Simulation summary

| compound | space group | functional | result |
|---|---|---|---|
| InBS2 | R-3m, No. 166 | DFT-r2SCAN | elastic modulus c11 53.9 GPa; elastic modulus c12 10.1 GPa; elastic modulus c13 5.8 GPa; elastic modulus c33 32.7 GPa; elastic modulus c44 4.5 GPa; elastic modulus c14 -2.8 GPa |
| Tl4Nb2S11 | P-1 | r2SCAN+rVV10 | elastic modulus c11 27.3 GPa; elastic modulus c12 18.4 GPa; elastic modulus c13 21.0 GPa; elastic modulus c22 35.3 GPa; elastic modulus c23 17.0 GPa; elastic modulus c33 36.7 GPa |
| C12H10Eu2O16 | P-1, No. 2 | r2SCAN+rVV10 | elastic modulus c45 5.2 GPa; elastic modulus c46 2.2 GPa; elastic modulus c56 5.1 GPa |
| C6H12K2MnN8O16 | P-1 | r2SCAN+U+rVV10 | elastic modulus c44 13.7 GPa; elastic modulus c55 11.4 GPa; elastic modulus c66 8.8 GPa; elastic modulus c14 -0.4 GPa; elastic modulus c15 -3.9 GPa; elastic modulus c16 0.8 GPa |
| Rh5PtGa6 | Immm, No. 71 | DFT-r2SCAN | elastic modulus c44 76.0 GPa; elastic modulus c55 121 GPa; elastic modulus c66 73.4 GPa |
| IrPtZn2 | P4/mmm, No. 123 | DFT-r2SCAN | elastic modulus c11 265 GPa; elastic modulus c12 201 GPa; elastic modulus c13 177 GPa; elastic modulus c33 295 GPa; elastic modulus c44 110 GPa; elastic modulus c66 116 GPa |
| Nb2CoSi2 | Immm, No. 71 | DFT-r2SCAN | elastic modulus c44 166 GPa; elastic modulus c55 112 GPa; elastic modulus c66 169 GPa |
| Y3Sb5O12 | I-43m | DFT-r2SCAN | elastic modulus c11 147 GPa; elastic modulus c12 34.1 GPa; elastic modulus c44 41.9 GPa |